Simulation summary

We ran a mean-field microkinetic model on RPBE//rev-vdW-DF2 (worse than guessing on published processes) on the NiSi film grown by thermal ALD from sequential Ni(CH₂CHCH₂)₂ and SiH₃CH₃ exposures, in that order, on Ni/Si-terminated NiSi(111) (doses: 10 Pa for 2 s then 100 Pa for 10 s, with 5 s purges) (remark: this model missed its lab check; growth from the precursor alone may be false; the model has no sink for the precursor's carbon, so any that stays limits growth; no growth of NiSi, with solid C favoured; that may be false, as this functional puts deposition too far uphill; not yet steady) and found that its net Ni growth per cycle (300 °C) is 0.023 atoms/nm² and its net Si growth per cycle (300 °C) is 0.024 atoms/nm².
We ran a mean-field microkinetic model on rev-vdW-DF2 (worse than guessing on published processes) on thermal NiSi₂ ALD (first pulse: Cp2Ni, second pulse: Si₂H₆, substrate: Si-terminated NiSi₂(111)) (doses: 10 Pa for 2 s then 100 Pa for 10 s, with 5 s purges) (remark: this model missed its lab check; growth from the precursor alone may be false; the model has no sink for the precursor's carbon, so any that stays limits growth; self-limited growth, off the film's composition) and found that its net Ni growth per cycle (100 °C) is 7.8 atoms/nm² and its net Si growth per cycle (100 °C) is 8.0 atoms/nm².